Computed values

Compound  Space group  Case  Method  Surface formation energy [J m-2]
Ni4Mg8Ca  I4/mmm, no. 139  (211)-oriented surface, ISPIN = 1  r2SCAN  1.0